Simulation summary

An ordered monolayer of the alkyne C6H10 (R-C≡CH → RCC* + ½ H2, R = butyl) on clean RuAl(110) (3.19 molecules per nm², 2 per cell) was studied in rev-vdW-DF2 (remark: this kind of calculation missed its lab check; r2SCAN+rVV10's magnetism here may be an artefact; such tilts were far too large), where its mean tilt of the tails from the surface normal equals 77 degrees. Within r2SCAN, antimony at the Σ5 (310)[001] symmetric tilt grain boundary in bcc molybdenum (substituting on the most compressed Mo site, one solute atom per 0.78 nm²) (remark: this method missed its lab check) is found to have a segregation energy from a substitutional site in bulk Mo (negative if bound) of 0.02 eV. An O atom (bonded to 3 In and 1 Zn; 2.51 Å from the defect) at interstitial H (charge -1; as H on metal; nearest metals Zn at 1.7 Å, In at 2.1 Å, In at 2.2 Å, In at 3.0 Å and In at 3.0 Å) in a-In-Zn-O (cation ratio In:Zn = 2:1) was studied in LAK on r2SCAN geometries (remark: such values missed their lab check; a learned potential made the glass; usually not the lowest form at this charge), where its quadrupole coupling C_Q of ¹⁷O equals -1.73 MHz. Within r2SCAN with a full core hole, an O atom (neighbours Zn at 1.85 Å (which has 3 O), Ga at 1.96 Å (5 O), Zn at 1.98 Å (4 O), Zn at 2.10 Å (4 O); 3.27 Å from the defect) at an O vacancy (charge 0; the missing O was bonded to 4 Zn; nearest metals Zn at 1.6 Å, Zn at 1.8 Å, Zn at 1.9 Å, Zn at 2.6 Å and Ga at 3.5 Å) in non-crystalline In–Ga–Zn oxide with [In]:[Ga]:[Zn] = 1:3:6 (1 eV broadening, energy scale calibrated to ZnO's measured peak) (remark: such values missed their lab check; a learned potential made the glass) is found to have an onset of the O K-edge absorption (where the cross-section reaches 0.25 Mb) of 532.01 eV, a centroid of the O K-edge absorption (over 528 to 548 eV) of 539.28 eV, a peak energy of the O K-edge absorption (1st of 3 peaks) of 534.1 eV, a peak energy of the O K-edge absorption (2nd of 3 peaks) of 539.9 eV and a peak energy of the O K-edge absorption (3rd of 3 peaks) of 544.0 eV. As on O's site in monoclinic ZrO2 (P21/c) (on the O site with 3 Zr neighbours at a mean 2.09 Å, net spin 0 μB at charge +7 and 1 μB at charge +6) was studied in HISS (remark: it has rearranged away from the named sites; one charge is never the lowest (negative U); an unsure charge correction; such values missed their lab check), where its relaxation energy (charge +7, from the geometry of charge +6) equals 2.53 eV and its relaxation energy (charge +6, from the geometry of charge +7) equals 2.16 eV. Within rev-vdW-DF2, the band of the O-H stretch of OH bonded to Si (the lower in wavenumber of 2 such; one mode per cell) at the reacting site after the step O-SiMe3* + Al2Me6 → O-Al2Me5* + SiMe4 (earlier: SiMe3(NMe2) binds at O-H and loses NMe2 as HNMe2) on α-cristobalite SiO2(101) with 4.9 single silanols per nm² (1.6 nm² cell) (remark: the product may have lower forms) is found to have a mean length of the stretching bonds of 0.974 Å. Within r2SCAN on HSE06 geometries, the Be-S pair (Be_{Si}–S_{C}) in 4H-SiC (P6₃mc, #186) (4H polytype, charge +1, spin 1/2, on the hexagonal site of Si and the quasi-cubic site of C, about C1 symmetry, nucleus: S with 1 Be at 2.09 Å and 3 Si at 2.17 to 2.19 Å, part of the defect, 3.08 Å from the atom with the most spin) (remark: the isotropic part lacks core polarization) is found to have an isotropic ³³S hyperfine coupling a of 5.39 MHz and an axial ³³S hyperfine coupling b (A∥ = a + 2b) of 2.80 MHz. gaseous Ru(MeCp) (name: (methylcyclopentadienyl)ruthenium) was studied in binary-encounter-Bethe (BEB) theory on G0W0 levels//ωB97X-D3(BJ) (remark: not checked against measurements), where its electron-impact ionization rate coefficient (Maxwellian electrons, kT = 2 eV) equals 3.3e-15 m³/s, its electron-impact ionization rate coefficient (Maxwellian electrons, kT = 3 eV) equals 1.4e-14 m³/s, its electron-impact ionization rate coefficient (Maxwellian electrons, kT = 5 eV) equals 5.9e-14 m³/s and its electron-impact ionization rate coefficient (Maxwellian electrons, kT = 10 eV) equals 2.2e-13 m³/s.